Calculations on a (101)-oriented Sr₃Cu₂Sc₂O₅S₂ surface (space group I4/mmm, #139) (outermost layer ScO, subsurface O, from the bulk band edges) with DFT (r2SCAN) yield a valence band maximum below the vacuum level of 3.94 eV.